Computed values

| Compound | Symmetry | Case | Functional | Remark | Lowest ω_opt(Γ) (< 0 if imaginary) [cm-1] |
|---|---|---|---|---|---|
| rhombohedral GaAlP2 | No. 160 | - | PET-OMat-S (machine-learned potential) | - | 92.29 |
| cubic AgInSn | No. 216 | - | GGA-PBE | - | 62.76 |
| cubic Ni3Si | No. 221 | at the lattice parameters of Ni3Ge | GGA-PBEsol | - | 182.7 |
| Pb2BiNbO6 | Pmm2 | - | MACE-MPA-0 (machine-learned potential) | - | -118.6 |
| orthorhombic SnSiO4 | No. 44 | - | rigid-ion Morse (force field) | - | 29.54 |
| tetragonal Ba2HfPbO6 | No. 123 | - | SevenNet-0 (machine-learned potential) | - | -47.26 |
| cubic MgLa3 | No. 221 | - | GGA-PBEsol | - | 35.62 |
| CrMn2Sn | Fm-3m | - | PET-OMat-S (machine-learned potential) | - | 119.3 |
| tetragonal HfZrN2 | No. 129 | - | MACE-MPA-0 (machine-learned potential) | - | 88.51 |
| CsLiTa2O6 | Pmm2 | - | SevenNet-0+D3(BJ) (machine-learned potential) | doubtful: it relaxed to a cell whose proportions differ from the given one's by over 8% | 72.40 |
| tetragonal InPO4 | No. 141 | - | MACE-MPA-0+D3(BJ) (machine-learned potential) | - | 95.58 |
| TaNbP2 | Imm2 | - | SevenNet-0+D3(BJ) (machine-learned potential) | - | 119.4 |
| LaYO3 | P-3m1 | - | r²SCAN | - | 71.05 |
| tetragonal In2GaSb3 | No. 119 | - | GGA-PBE | - | 38.51 |
| orthorhombic TiTaW2Co12 | No. 38 | - | PET-OMat-S (machine-learned potential) | - | 105.5 |
| rhombohedral GeSi3 | No. 160 | -0.75% biaxial strain parallel to (0001) | GFN1-xTB (tight binding) | - | 78.83 |